According to DFT-PBEsol, Y2PtAl (Amm2) has a density of states within about 0.2 eV of the Fermi level of 0.941 states/eV per atom, a mean Fermi velocity of 2.365 10⁵ m/s, a shear modulus (Hill average) of 22.69 GPa, a Young's modulus (Hill average) of 62.41 GPa, a Drude plasma energy (mean over directions) of 2.637 eV and a resistivity times mean free path, ρλ (mean over directions) of 20.67 10⁻¹⁶ Ω m².
At the AM05 level, monoclinic CuYLa2O6 (#10) (remark: doubtful) shows a mean electron mass of 2.92 m_e.
According to DFT-r2SCAN, InGaAl2O6 (R-3) (+1% uniaxial strain along [0001], other dimensions held) has a mean distance to the nearest neighbour of 1.905 Å, a shortest distance from Al to its first shell of neighbours of 1.861 Å and a longest distance from Al to its first shell of neighbours of 2.034 Å.
According to DFT-HSE06, tetragonal Zn2Mg3O5 (#139) ([001], [100] shear strain component = +5.4%) has a theoretical smallest direct gap of 4.704 eV.